W8Cr in I4/mmm, tetragonal by PBEsol => bulk elastic modulus 316 GPa
half-Heusler LuNiSb by r2SCAN => bulk elastic modulus 106 GPa
CaPb3Te4 in Pm-3m by r2SCAN => bulk elastic modulus 42 GPa
CuCd2GaTe4 in I-42m, tetragonal by r2SCAN => bulk elastic modulus 46 GPa